Simulation summary

near-interface Ge vacancy in SiO2/Si0.75Ge0.25(110) (Si0.75Ge0.25 pseudomorphic to Si), 4.8 Å into the Si0.75Ge0.25 from interface 1, at a site bonded to 1 Ge + 3 Si / TASK (remark: one site in one model; shallow levels aren't counted; a nearby site is lower; a lower state of another sort isn't counted; the carrier is trapped on other atoms nearby) / energetically favoured charge state with E_F at the top of the Si0.75Ge0.25 valence band: 0.00 e / favored charge state under n-type-limit conditions, E_F = E_C of Si0.75Ge0.25: -2 e